First-principles data

When Mo$_3$In$_2$O$_{12}$ in Pbcn, orthorhombic is calculated with r²SCAN, the minimum molybdenum–oxygen bond distance d$_{min}$ is 1.76 Å and the minimum indium–oxygen bond distance d$_{min}$ is 2.12 Å.
When a (010) slab of HfAgF$_5$ in Immm, orthorhombic (F termination above AgHfF$_3$, from the bulk band edges) is calculated with r²SCAN, the VBM depth below vacuum is 7.32 eV.
We ran DD-RSH-CAM on an arsenic monovacancy in GaZnAsS in R3m, rhombohedral (remark: further charges may be stable) and found that its (+3/+1) defect level above the top of the valence band is 0.17 eV, its (+3/+1) defect level below the bottom of the conduction band is 2.02 eV, its (+1/0) defect level above the top of the valence band is 1.02 eV, its donor ionization energy (+1/0) is 1.17 eV, its acceptor ionization energy (0/-1) is 1.08 eV and its (0/-1) defect level below the bottom of the conduction band is 1.11 eV.
We ran r²SCAN on the (100) surface of Cu2CdGeSe2S2 in C2 (ending in half a plane of Cu over SeS, from the bulk band edges) and found that its conduction band minimum below the vacuum level is 4.43 eV.
We ran r²SCAN on a (0001) slab of MgBa$_2$H$_6$ in P$\bar{3}$m1, trigonal (Ba termination above 3 H, from the bulk band edges) and found that its conduction band minimum below the vacuum level is 0.35 eV.
When substitutional lithium on the mercury site in Hg$_2$CuBS$_4$ in I$\bar{4}$, tetragonal (crystallographic site 2c, frac. coords. [0, 0.5, 0.25]) is calculated with HSE06, the acceptor ionization energy (0/-1) is 0.03 eV and the (0/-1) defect level below the bottom of the conduction band is 1.23 eV.
When substitutional boron on the silicon site in Al$_2$Mg$_3$Si$_3$O$_{12}$ in Ia$\bar{3}$d, cubic is calculated with r2SCAN with HSE06 band edges (remark: further charges may be stable), the acceptor ionization energy (0/-1) is 1.74 eV and the (0/-1) defect level below the bottom of the conduction band is 5.31 eV.
We ran r2SCAN+rVV10 with HSE06 band edges on substitutional iodine on the selenium site in Sn$_2$P$_2$Se$_6$ in P2$_1$/c, monoclinic (lattice site 4e (0.1, 0.19, 0.94), growth environment where the defect forms most readily) and found that its ΔH$_f$ (E$_F$ = E$_{VBM}$ + E$_g$/2) is 1.58 eV.